Q: What does HSE06 give for hexagonal BeZn₂STe₂ (space group P6₃mc) ((112̄0) biaxial strain, ε = -1.5%) (remark: without LO-TO splitting)?
A: The ω_max(Γ) is 602 cm^-1.